DFT results

With MACE-MPA-0 (machine-learned potential), we obtain for a (11-20)-oriented surface of InScO3 (R3c, no. 161) (5.5 Å film) an E_surf of 1.27 J/m^2.

Calculations on the (11-20) surface of hexagonal CsMgCl3 (P63/mmc) (14.9 Å film) with PBE yield an E_surf of 0.14 J/m^2.